When a Hf atom (bonded to 6 O at 2.04 to 2.24 Å; 3.4 Å from the defect's centre; at the interface) at an O vacancy with added N (charge +3; spin moment 2 μB; 0.1 Å into the amorphous HfO2 from the interface) in a stack of a-HfO2/a-InGa3Zn2O8 stack is calculated with PBEsol ΔSCF on HSE06 geometries (remark: atoms' shifts narrowly missed their lab check; one small model of the interface; includes a wider rearrangement of the stack; atoms move off their sites; the frozen core made Hf's shifts 21% too large in test molecules), the hafnium 4f chemical shift excluding final-state screening, referred to the average photoemission line inside the amorphous HfO2 film without the defect is 0.28 eV and the final-state shift ΔEFS(Hf 4f) vs. the mean line inside a-HfO2 without the defect is -0.03 eV.
When AlCl2F(ads) → AlClF(ads) + Cl(ads) on Al-terminated NiAl(100) is calculated with r²SCAN+rVV10//rev-vdW-DF2 (remark: the same calculation in rev-vdW-DF2 missed its lab check), the activation energy (Ea) relative to the adsorbed reactant state is 0.30 eV and the transition-state energy referenced to the vapor-phase reactant is -2.69 eV.
We ran optB86b-vdW on r²SCAN geometries on Zn_i diffusion in Nb2N (P-31m, No. 162) (remark: not checked against measurements) and found that its migration barrier within the (001) plane is 1.32 eV, its migration energy for three-dimensional diffusion is 2.95 eV, its solution energy at the highest saddle point, relative to bulk Zn is 5.89 eV, its E_int − E_min, with E_int for the true interstitial and E_min for the lowest-energy form, on a host site is 0.17 eV and its activation energy for migration as a true interstitial, with no stop on a host atom's site is 1.15 eV.
When gaseous GaMe(OH) (name: hydroxo(methyl)gallium) is calculated with binary-encounter-Bethe (BEB) theory on G0W0 levels//ωB97X-D3(BJ) (remark: not checked against measurements), the Maxwellian electron-impact ionization rate coefficient at Te = 2 eV is 3.6e-16 m³/s, the Maxwellian electron-impact ionization rate coefficient at Te = 3 eV is 2.3e-15 m³/s, the Maxwellian electron-impact ionization rate coefficient at Te = 5 eV is 1.3e-14 m³/s and the Maxwellian electron-impact ionization rate coefficient at Te = 10 eV is 6.1e-14 m³/s.
When a near-interface N dangling bond with two Si back-bonds at nitrided SiO2 on Si0.75Ge0.25(110) strained to the Si lattice constant (0.3 Å into the amorphous SiO2 from interface 2, total charge 0, reaction: N-H → bare N + H on a nearby anion) is calculated with r²SCAN + transition-state theory with a kT/h prefactor (remark: one path at one site in one model; not checked against measurements), the log10 of the ZPE-corrected forward rate constant in s⁻¹ at 125 °C is -14.9 and the log10 of the ZPE-corrected forward rate constant in s⁻¹ at 400 °C is -3.3.
We ran rev-vdW-DF2 on CH3CHCHC adsorbed on Ir(100) and found that its minimum adsorbate–surface C–Ir distance is 1.97 Å, its length of the longest C-C bond within the adsorbed species is 1.50 Å and its intra-adsorbate C–H bond length is 1.10 Å.
When gaseous Si(OtBu)2 (name: bis(tert-butoxo)silicon) is calculated with binary-encounter-Bethe (BEB) theory on G0W0 levels//ωB97X-D3(BJ) (remark: not checked against measurements), the electron-impact total ionization cross section (TICS) at 10 eV is 0.246 Å², the electron-impact total ionization cross section (TICS) at 12 eV is 0.955 Å², the electron-impact total ionization cross section (TICS) at 15 eV is 3.61 Å², the electron-impact total ionization cross section (TICS) at 20 eV is 10.2 Å², the electron-impact total ionization cross section (TICS) at 30 eV is 20.0 Å² and the electron-impact total ionization cross section (TICS) at 50 eV is 28.0 Å².
We ran HSE06 on Zn substituting for Ti in rutile TiO2 (P42/mnm, No. 136) (charge -1, spin 1/2, about Cs symmetry, nucleus: O with 3 Ti at 1.93 to 1.98 Å, 2.68 Å from the atom with the most spin, mean of 2 alike) (remark: this charge is never the stable one) and found that its net p-electron spin within the atom's projector augmented-wave sphere is 0.019 electrons.
When one impact of a neutral 35 eV Ar atom on restructured form of amorphous SiO2 with F (incident along the normal, aimed at a point 0.1 Å from the highest atom, which is F, on a line that passes 0.10 Å from F 0.8 Å above the top and 1.02 Å from Si 0.4 Å below the top, slab at 0 K) is calculated with r²SCAN+rVV10 on r²SCAN geometries (remark: not checked against measurements; a longer run might end differently; the slab is thin for this impact; one trajectory, not a mean; a learned potential made the glass), the total-energy difference, final state (relaxed slab, departed species at rest) minus initial state (undisturbed slab, free projectile) is 4.67 eV.
When a Zn atom (neighbours O at 1.92, 2.02 and 2.14 Å; H at 1.60 Å; nearest metal Zn at 2.99 Å; 1.6 Å from the defect) at an O vacancy holding one H (charge 0; as H on metal; the missing O was bonded to 1 Ga and 2 Zn; nearest metals Zn at 1.7 Å, Ga at 1.8 Å, Zn at 2.1 Å, Zn at 3.1 Å and Zn at 3.2 Å) in amorphous In-Ga-Zn-O (In:Ga:Zn = 1:1:4) is calculated with LAK on r²SCAN geometries (remark: not checked against measurements; a learned potential made the glass; it may ionize in a larger cell; the isotropic part lacks core polarization; this form is never the stable one in HSE06), the isotropic ⁶⁷Zn hyperfine coupling constant is 39.8 MHz, the smallest-magnitude principal component of the zinc-67 hyperfine interaction is 35.8 MHz, the ⁶⁷Zn HFC tensor principal value of intermediate magnitude is 37.3 MHz and the largest-magnitude principal value of the ⁶⁷Zn hyperfine tensor is 46.4 MHz.
When a missing B atom in BN (F-43m, No. 216) (total magnetization (μB): 1 for q = -2, 0 for q = -3) is calculated with HISS, the total mass-weighted distortion ΔQ (-2/-3) is 0.55 amu^½ Å and the largest single-atom relaxation between charge states -2 and -3 is 0.07 Å.
When Rh(111) slab, initially bare, with S surface coverage of 16.1 atoms per square nanometre (0.75 nm² surface cell) is calculated with r²SCAN+rVV10 (remark: a rebuilt layer, which a real surface needn't reach; from a provisional projection; r2SCAN+rVV10's magnetism here may be an artefact), the mean S-Rh ICOHP for added sulfur bonded to 4 Rh is -2.77 eV and the mean S-Rh bond order (ICOBI) for added S bonded to 4 Rh is 0.43.
We ran r²SCAN+rVV10 + harmonic transition-state theory on rescaled r²SCAN geometries and vibrations on O_i diffusion in NiSi2 (Fm-3m, No. 225) (p(H2O) = p(H2) = 1 bar, assuming a dilute solution and no compound formation) (remark: not checked against measurements) and found that its common logarithm of the permeability coefficient in atoms per metre per second at 100 °C is -8.3, its common logarithm of the permeability coefficient in atoms per metre per second at 400 °C is 4.7 and its common logarithm of the permeability coefficient in atoms per metre per second at 800 °C is 10.8.
We ran r²SCAN on PBEsol geometries on substitutional V on the Ta site at the 1/2⟨111⟩ edge dislocation in Ta (Im-3m, No. 229) (b = 1/2⟨111⟩, line direction ⟨112⟩, slip plane (110), defect spacing of 8.0 Å along the line) (remark: this method missed its lab check) and found that its binding energy to the dislocation (positive = attractive) is 0.47 eV.
When a C atom (bonded to H and 2 C, and to 2 Mo of the surface; one of 3 alike) of intact adsorbed MgCp2 on bare Mo(110) (coverage 0.89 per nm²) is calculated with r²SCAN ΔSCF on r²SCAN+rVV10 geometries (remark: its lab check passed, but had no case like this; partly dissociated, with a bond stretched by over 18%), the binding energy of the C 1s photoemission line (zero at the Fermi level, calibrated using one measured line) is 284.11 eV.
We ran PBEsol on r²SCAN+rVV10 geometries on a free-standing (111) slab of nonpolar orthorhombic (Pbcn) Hf0.5Zr0.5O2 with 5 cation layers (indices based on a 4.9 × 5.7 × 5.2 Å unit cell, alternating Hf/Zr layers, 2 substitution(s) of 2 F for one O per 48 Å² on each side) (remark: not checked against measurements) and found that its E_surf (mean of both faces, relative to the crystal and free HF and H2O at 0 K) is -0.2 J m-2, its E_rel w.r.t. bulk monoclinic P21/c, HF(g) and H2O(g) at 0 K is 80.6 meV per cation, its energy of the parent bulk crystal relative to the bulk monoclinic (P21/c) phase is 146.2 meV per cation and its absolute difference in E_vac between the top and bottom surfaces is 0.06 eV.
We ran r²SCAN on HSE06 geometries on a pair made of N substituting for O and Al substituting for Hf in polar orthorhombic HfO2 (Pca21, No. 29) (charge +1, spin 1/2, on the O site with 3 Hf at a mean 2.10 Å, about C1 symmetry, nucleus: O with 1 Al at 1.93 Å and 2 Hf at 2.05 to 2.12 Å, 2.67 Å from the atom with the most spin) (remark: the electron may be partly the host's own) and found that its ¹⁷O quadrupole coupling constant is 1.78 MHz and its Voronoi spin population of the atom is 0.020 electrons.
We ran r²SCAN on a Ni interstitial defect in zinc-blende GaAs (ground-state structure at each charge state q) and found that its charge-state +1 relaxation volume, Fermi level pinned to the valence band edge is 6.7 Å³, its Ω_rel for q = +1 with EF at the conduction-band minimum is 24.4 Å³, its minimum dE_f/dε over defect orientations for biaxial tensile strain in the (001) plane, q = +1, EF at the VBM is -44 meV/%, its (dE_f/dε_∥)_max over orientations, (001) biaxial strain, tension positive, q = +1, EF = E_VBM is -16 meV/%, its lowest slope of formation energy vs. tensile strain among defect orientations, uniaxial stress along [110], charge +1, Fermi level at the valence band maximum is -22 meV/% and its formation energy change per unit tensile strain under [110] uniaxial stress, highest value over orientations, q = +1, EF at the valence band maximum is -8 meV/%.
We ran PBE0-D3(BJ)//ωB97X-D3(BJ) on the gas-phase protolysis TiCl4 + CH3CH2OH → Ti(CH3CH2O)Cl3 + HCl (remark: the same calculation in ωB97M-V missed its lab check on transition metals' reaction enthalpies) and found that its ΔrH(298 K) is -20.2 kJ/mol.
When the (10-14) face of AlN (P63mc, No. 186) (w-type structure, 18.1-Å slab, 1×1 relaxed cell, cleavage between planes 0.38 Å apart, Al outermost at both surfaces, single face, Al atom 0.33 Å under the surface-most atom) is calculated with r²SCAN (remark: the clean faces are a reconstruction, which may need heat to form; may depend on the slab's thickness), the outward relaxation relative to the bulk-terminated position is -0.21 Å, the in-plane shift Δr∥ from the bulk lattice site is 0.37 Å, the Bader charge is 2.34 e, the shortest aluminum-nitrogen distance is 1.789 Å and the on-site magnetic moment m is 0.01 μ_B.
We ran r²SCAN on a pair made of an O self-interstitial and an O self-interstitial in bixbyite In2O3 (charge -2, C1 symmetry, local vibrational mode: the 4th highest of 5, mostly of atoms other than the defect's O and O) (remark: its lab check passed, but had no case like this) and found that its harmonic wavenumber is 677 cm-1 and its harmonic vibrational wavenumber after ¹⁶O → ¹⁸O substitution of both defect O atoms is 676 cm-1.
When an As interstitial defect in zinc-blende ZnTe is calculated with r²SCAN+rVV10 (remark: a lower state may be missing), the number of singly occupied orbitals in the +1 charge state is 0.0, the number of singly occupied orbitals in the 0 charge state is 1 and the number of singly occupied orbitals in the -1 charge state is 0.0.
When an O atom (bonded to 2 Ga and 1 Zn; 3.76 Å from the defect) at an O vacancy (charge 0; the missing O was bonded to 2 Ga and 1 Zn; nearest metals Ga at 1.4 Å, Zn at 1.9 Å, Ga at 2.0 Å, Ga at 3.3 Å and Ga at 3.4 Å) in amorphous Ga-Zn oxide (Ga:Zn = 1:1) is calculated with HSE06 on r²SCAN geometries (remark: such values missed their lab check; a learned potential made the glass), the ¹⁷O quadrupole coupling C_Q (eQV_zz/h) is 5.61 MHz.
When a pair made of Si substituting for Al and Si substituting for Al in corundum (Al2O3) (charge -1, spin 1/2, about C3 symmetry, nucleus: Si with 3 O at 1.63 Å and 1 Si at 2.15 Å, part of the defect, 2.15 Å from the atom with the most spin) is calculated with PBEsol on HSE06 geometries (remark: this charge is never the stable one), the Voronoi spin population of the atom is 0.007 electrons.
When O vacancy with added S near the amorphous Al2O3/amorphous In3GaZn2O8 interface (distance from interface 1 into the amorphous Al2O3: 0.4 Å) is calculated with TASK (remark: one site in one model; one charge is only metastable; the glass itself may hold the carrier; the passivant doesn't stay bonded at the defect; includes a wider rearrangement of the stack; its depth differs with its charge; the same calculation in HSE06 missed its lab check), the Fermi level above the amorphous In3GaZn2O8 VBM at which charge states +5 and +4 have equal formation energy is -0.18 eV.
When a pair made of N substituting for O and Ga substituting for Sn in rutile SnO2 (charge -1, spin 1/2, about C2v symmetry, nucleus: Ga with 5 O at 1.98 to 2.04 Å and 1 N at 2.03 Å, part of the defect, 2.03 Å from the atom with the most spin) is calculated with r²SCAN on HSE06 geometries, the Voronoi spin population of the atom is -0.007 electrons.
When N substituting for Sb in Al2SbAs (P-4m2, No. 115) (ordered alloy) is calculated with HSE06, the sole stable charge state is 0.00 e.
When the reaction AlH3(N(CH3)3)* → AlH2(N(CH3)3)* + H* on Al/Ir-terminated IrAl(110) precovered with 3.9 Al per nm² (surface cell area 1.02 nm²) is calculated with harmonic transition-state theory on optB88-vdW//rev-vdW-DF2 (remark: the same calculation in rev-vdW-DF2 missed its lab check on clean surfaces' barriers; the surface itself rearranges; the barrier may be far too high, as the path may not begin at the reactant's lowest pose; the saddle has no imaginary mode on a rigid slab; an earlier saddle may be higher; may be too fast, as any rise to the separated fragments isn't counted), the log10(kf/s⁻¹) at 200 °C is 11.3, the log10(kf/s⁻¹) at 300 °C is 11.8 and the log10(kf/s⁻¹) at 400 °C is 12.1.
We ran HSE06-D3(BJ)//r²SCAN+rVV10 with a CCSD(T) cluster correction on the etch step (*Ge)SiH3 + H(g) → *Ge• + SiH4(g) (H• breaking the last Si-Ge back bond, from the Si side) on Ge(111) with one H on each top Ge atom (1.25 nm² surface cell) (remark: not checked against measurements) and found that its reaction energy from the separated reactants to the separated products is -1.09 eV, its energy of the adsorbed product state with respect to the separated reactants is -1.31 eV and its product desorption energy is 0.22 eV.
When the Ru(0001)/β-Si3N4(0001) CSL heterointerface containing Pd (most open Ru site, solute density 1/1.58 nm⁻², coincidence cell 25:3, twist 30°, ε(Si3N4) = 2.6%, 2.6%) is calculated with r²SCAN (remark: not checked against measurements; an idealized interface, with no sites tried inside the Si3N4), the impurity segregation energy with respect to the substitutional position in bulk Ru (negative = attractive) is -0.87 eV.
We ran harmonic transition-state theory on optB88-vdW//rev-vdW-DF2 on the reaction IrCl(CO)3* → IrCl(CO)2* + CO* on Si-terminated IrSi(011) (axes b < a < c) precovered with 7.6 I per nm² (1.57 nm² cell) (remark: the same calculation in rev-vdW-DF2 missed its lab check on clean surfaces' barriers; no saddle was found on the path; may be too fast, as any rise to the separated fragments isn't counted) and found that its log10(kf/s⁻¹) at 200 °C is 7.8, its log10(kf/s⁻¹) at 300 °C is 9.1, its log10(kf/s⁻¹) at 400 °C is 10.1 and its decadic logarithm of the reactive sticking coefficient at 300 °C in the absence of blocking by the layer is -1.9.
When an In atom (bonded to 4 O; to 5 O without the defect; 2.76 Å from the defect) at an O vacancy (charge +2; the missing O was bonded to 1 In and 3 Zn; nearest metals Zn at 2.0 Å, Zn at 2.1 Å, Zn at 2.5 Å, In at 2.8 Å and In at 2.9 Å) in amorphous oxide of In and Zn in the atomic ratio 1:2 is calculated with LAK on r²SCAN geometries (remark: such values missed their lab check, which had only other elements; a learned potential made the glass; includes a lasting rearrangement of the glass), the quadrupole coupling constant C_Q of ¹¹⁵In is 208 MHz.